| compound | symmetry | system | theory | remark | result |
|---|---|---|---|---|---|
| quartz (SiO₂) | P3₂21 | interstitial Si, charge +2, C1 symmetry, local vibrational mode: the 2nd highest of 3 found about its light atoms, mostly of atoms other than the defect's Si, in a phonon gap | DFT (r2SCAN) | its lab check passed, but had no case like this; further local modes may be missing | harmonic wavenumber ν̃ 1014 cm^-1; wavenumber ν̃ in the harmonic approximation (Si-30 replacing Si-28 on the defect's Si site) 1012 cm^-1 |
| otherwise hydrogen-saturated 2×1 silicon (001) surface | - | band of the rock of GeH3 bonded to Ge (2 modes per cell) at the reacting site after the step GeH4(g) → GeH3* + H* (at the two atoms of one dimer (bare Si and bare Ge)), 2.4 nm² supercell | rev-vdW-DF2 | the product may have lower forms | intensity-weighted band center in the harmonic approximation 442 cm^-1 |